Calculations on (001)-oriented polar orthorhombic Hf0.5Zr0.5O2 (space group Pca2_1) between short-circuited (110)-oriented molybdenum electrodes (monodomain ferroelectric 10 cation layers thick, bcc Mo strained to be commensurate with it, ordered cation sublattice, sharp interfaces, zero of polarization at cubic fluorite) with r2SCAN+rVV10 (remark: the same calculation in HSE06 missed its lab check) yield an electron Schottky barrier height with polarization pointing away from the interface of 1.64 eV, a Φn (P pointing toward the interface) of 1.44 eV, a depth of the valence-band maximum below the electrode Fermi level (P away from the interface) of 2.96 eV and a Schottky barrier for holes ΦBp (P toward the contact) of 3.16 eV.
Calculations on the reaction MoO2I2(g) + CH3OH(g) → Mo(s) + HCHO(g) + O2(g) + 2 HI(g) with ωB97M-V with measured sublimation enthalpies (remark: this method missed its lab check) yield a ΔHr at 298 K of 4.72 eV.
Calculations on P at the coincidence interface of Ir(111) with N-terminated TiN(111) (one solute atom per 1.02 nm², matched at 16:13 surface cells, rotated by 13.9°, TiN strained by 0.8% and 0.8%) with RPBE (remark: not checked against measurements; an idealized interface, with no sites tried inside the TiN) yield a min E_seg vs. substitutional solute in bulk Ir (E_seg < 0: segregation favored) of -2.44 eV.
Calculations on a shorted capacitor of polar (Pca21) Hf0.5Zr0.5O2 (111) between Si-ended CoSi2(111) electrodes (6 cation planes thick, ordered alloy, fluorite-type CoSi2 strained to fit the film, abrupt single-domain model, polarization counted from cubic fluorite, at the interface that the polarization points toward) with r2SCAN+rVV10 (remark: not checked against measurements) yield an interfacial Zr–Co contact density (Zr in the film, Co in the electrode) of 4.4 per nm², a minimum distance between Zr in the film and Co in the electrode of 3.24 Å and an avg. contact length, film Zr to electrode Co of 3.32 Å.
With B2GP-PLYP-D3(BJ)//ωB97X-D3(BJ), we obtain for gaseous CF3CH2OCF2CHF2 (name: 1,1,2,2-tetrafluoroethyl 2,2,2-trifluoroethyl ether) a vertical IE of 12.68 eV and an adiabatic ionization energy (AIE) of 11.14 eV.
Calculations on the reaction SiClI3* → SiClI2* + I* on Ni-terminated δ-Ni2Si(100) (axes b < a < c) with rev-vdW-DF2 (remark: this method missed its lab check; the saddle has no imaginary mode on a rigid slab; the barrier may be too low, as DFT didn't follow the whole path; the saddle is mainly another motion than the bond's breaking) yield an energy barrier for the surface reaction from the adsorbed initial state of 0.04 eV and an apparent activation energy relative to the gas-phase reactant of -1.86 eV.
Calculations on [CoCl3(H2O)3]- in aqueous media (distorted octahedral, quartet) with ωB97M-V/SMD//B3LYP-D4 with no outer waters yield a Co–Cl Wiberg bond index of 0.26 and a Wiberg bond index (WBI) of the Co–water bond of 0.12.
With CCSD(T)//ωB97X-D3(BJ), we obtain for gaseous MoO2F (name: fluorodioxomolybdenum) (remark: not checked against measurements) a vertical IE of 9.71 eV, an adiabatic ionization energy (AIE) of 9.51 eV, an E(neutral) − E(anion) with both at the neutral equilibrium geometry of 2.02 eV, an adiabatic electron affinity (AEA) of 2.30 eV and a vertical detachment energy (VDE) of the anion of 2.35 eV.
Calculations on Co on Cu's site in CuAl (space group C2/m) (the 4i Cu site whose nearest neighbor is Al at 2.38 Å, cell with β = 125°) with r2SCAN meta-GGA (remark: not checked against measurements) yield a formation energy above that of the most favorable Co site, at the Cu-rich extreme where the formation energy of a native defect falls to zero of 0.00 eV, a formation energy above that of the most favorable Co site, at the Al-rich extreme where the formation energy of a native defect falls to zero of 0.00 eV and a relative formation energy of Co (most stable site = 0) at chemical potentials midway between the two limits of 0.00 eV.
With optB88-vdW//rev-vdW-DF2, we obtain for the reaction O2* → 2 O* on Ir(111) precovered with 1.9 (MeCp) per nm² (supercell area of 1.61 nm²) (remark: the same calculation in rev-vdW-DF2 missed its lab check on clean surfaces' barriers) an energy barrier for the surface reaction from the adsorbed initial state of 0.06 eV and a reverse reaction barrier with respect to separately adsorbed products of 2.32 eV.
With r2SCAN+rVV10, we obtain for SiHMe3 adsorbed on β-Si3N4(0001) with 6.0 F and 6.0 NH per nm² (undissociated, 0.67 molecules/nm²) a sum of the net atomic Bader charges over the adsorbate of 0.05 e and an adsorption-induced vacuum level shift of -0.24 eV.
Calculations on the reaction PCl3 → PCl2* + Cl* on clean Ge(100)-p(2×2) with buckled dimers (surface cell area 1.28 nm²) with rev-vdW-DF2//r2SCAN+rVV10 (remark: r2SCAN+rVV10 missed its lab check on barriers; a lower path may exist) yield an activation energy from the adsorbed state of 0.18 eV and a saddle-point energy relative to the isolated reactants of -0.53 eV.